Computed values

[DFT-LDA] PtSnTiS6 (space group No. 146), biaxial ε_∥ = +2.4%, (0001) plane: mean in-plane stress, positive in tension = 2.611 GPa
[DFT (PBEsol)] ordered Cd0.4Hg0.6S0.6Se0.4 (space group No. 44), under biaxial strain of +2.4% in the (001) plane, other dimensions fixed: mean in-plane stress, positive in tension = 2.573 GPa
[HSE06 hybrid DFT] antiperovskite SnSr3O, biaxial ε_∥ = -1.2%, (001) plane (remark: doubtful: the result may have an error that comes from the set-up or the analysis): mean in-plane stress, positive in tension = -1.764 GPa
[DFT (PBEsol)] Ag3As11 (space group No. 8), biaxial ε_∥ = +1%, (001) plane (remark: doubtful: a label or description may not fit the structure that was computed): mean in-plane stress, positive in tension = 0.718 GPa
[DFT (PBEsol)] rhombohedral BiBaO3, biaxial ε_∥ = +2.25%, (11-20) plane: mean in-plane stress, positive in tension = 3.018 GPa
[r2SCAN-L] Li2O (space group No. 225), biaxial ε_∥ = +2.4%, (110) plane (remark: doubtful: the result may have an error that comes from the set-up or the analysis): mean in-plane stress, positive in tension = 4.859 GPa
[SCAN+rVV10] herzenbergite (SnS), biaxial ε_∥ = +3%, (001) plane: mean in-plane stress, positive in tension = 1.101 GPa
[rSCAN] SnPbSSe (space group No. 160), biaxial ε_∥ = -3%, (0001) plane: mean in-plane stress, positive in tension = -2.550 GPa